Calculated properties

Crystal & Case & Method & Remark & Result \\
\hline
interstitial F atom at the MoSi2(110) (tetragonal) / Ru(0001) coincidence heterointerface & one impurity atom per 1.24 nm² at the lowest-energy interstitial site, commensurate at 7:19 surface unit cells, relative rotation 4.2°, Ru slab under 1.6% and 1.3% strain & r2SCAN & not checked against measurements; an idealized interface, with no sites tried inside the Ru & solute segregation energy from a bulk interstitial position in MoSi2 (negative for binding) -2.24 eV \\
interstitial B at the (103)[010] symmetric tilt grain boundary in C11b MoSi2 & one solute atom per 0.99 nm² & RPBE & not checked against measurements & segregation energy at the most stable site, relative to an interstitial site in bulk MoSi2 (negative = favourable) -0.65 eV \\